First-principles data

According to DD-r2SCANH, Ca3S2Te in P-3m1 (-2.25% biaxial strain in the (0001) plane) has a calculated smallest direct gap of 3.220 eV.

At the DFT-LDA level, MoAl in Fd-3m shows an electronic density of states near the Fermi level (within about 0.2 eV) of 0.278 states/eV per atom.

At the DFT (PBEsol) level, MgCu2ZnGa2 in P-3m1, #164 shows a lowest zone-centre optic mode frequency (negative when imaginary) of 64.20 cm⁻¹.

At the mBEEF level, Ti4PtPd in P4/mmm shows an electronic density of states near the Fermi level (within about 0.2 eV) of 0.554 states/eV per atom.

At the DFT (PBEsol) level, Te2SeSO8 in Cm (+3% biaxial strain in the (010) plane) shows a lowest zone-centre optic mode frequency (negative when imaginary) of -54.73 cm⁻¹, an ε∞ (isotropic average) of 4.540 and a zero-frequency electronic refractive index (directional average) of 2.131.

According to DD-RSH-CAM, Li2ScBS4 in I-4, #82 (in the Li2AlBS4 lattice) has a calculated VBM–CBM gap of 4.11 eV.

At the DFT (PBEsol) level, ScAuF6 in R-3 shows a lowest zone-centre optic mode frequency (negative when imaginary) of -189.1 cm⁻¹.

According to hybrid DFT (HSE06), Fr4ClBr3 in Pm-3m, #221 has a calculated smallest direct gap of 5.038 eV, a G_Hill of 5.16 GPa, an isotropic Young's modulus in the Voigt–Reuss–Hill (VRH) scheme of 13.39 GPa, a C11 of 24.92 GPa, a C12 of 4.03 GPa and a C44 of 3.09 GPa.

According to hybrid DFT (HSE06), ZrMoIr6 in P4/mmm, #123 has an electronic density of states near the Fermi level (within about 0.2 eV) of 0.258 states/eV per atom.

At the DFT (r2SCAN) level, W3Mo in Cmcm, #63 shows a calculated VBM–CBM gap of 0.00 eV.

At the PET-OMat-S (machine-learned potential) level, V2CoC in R3m, #160 shows a lowest zone-centre optic mode frequency (negative when imaginary) of 114.1 cm⁻¹.

According to r2SCAN+rVV10, CoRhAs2 in Pmn21, #31 has a formation energy from the elements of -0.33 eV/atom.

According to DFT (PBEsol), Mg4NiRh in Cmmm, #65 (-2% biaxial strain parallel to (010)) has an electronic density of states near the Fermi level (within about 0.2 eV) of 0.400 states/eV per atom.

At the DFT (PBEsol) level, LiAgSO4 in I-4, #82 shows a C33 of 58.50 GPa, a C44 of 13.45 GPa, a Poisson's ratio (Voigt–Reuss–Hill average) of 0.391, a longitudinal sound speed in the polycrystalline material of 4.218 km s⁻¹, a transverse sound velocity vt of the polycrystalline aggregate of 1.787 km s⁻¹ and a Debye temperature from elastic wave velocities of 251.0 K.

According to PBEsol+DMFT, MoCo4 in I4/m, #87 has a highest long-lived on-site d-electron moment in the paramagnetic (PM) phase of 0.487 Bohr magnetons, an instantaneous d-shell moment (maximum over sites) of 1.777 Bohr magnetons and an effective mass enhancement of 1.775.

At the DFT-LDA level, Ti2Si in Immm, #71 (remark: doubtful: it includes the strain energy of another functional's geometry) shows a formation energy from the elements of -0.57 eV/atom.

According to hybrid DFT (HSE06), TiMoC2 in R3m, #160 has a formation energy from the elements of -0.62 eV/atom.

At the EAM (force field) level, PdPt5Cu2 in I4/mmm, #139 shows an average volume per atom of 13.9 A^3/atom.

At the DFT (r2SCAN) level, Rb2KNa3F6 in C2, #5 shows a formation energy from the elements of -2.86 eV/atom.

According to RPA@r2SCAN, Nb2Cu3Ag in P-6m2, #187 has an enthalpy of mixing ΔH_mix from the P6/mmm end members NbCu2 and NbAg2 of 29.31 meV/atom.

According to MACE-MPA-0 (machine-learned potential), Na2CdSnSeS3 in P1 has an average volume per atom of 28.6 A^3/atom.

At the PET-OMat-S (machine-learned potential) level, B4AsP3 in P-43m shows a formation energy from the elements of -0.30 eV/atom.

At the hybrid DFT (HSE06) level, BaSrCu2Zn2 in P-3m1 shows a calculated VBM–CBM gap of 0.00 eV.

At the MS1 level, ScVO2Cl2 in Pmm2, #25 (remark: doubtful: it includes the strain energy of another functional's geometry) shows an enthalpy of mixing ΔH_mix from the Pmmn end members ScOCl and VOCl of 17.34 meV/atom.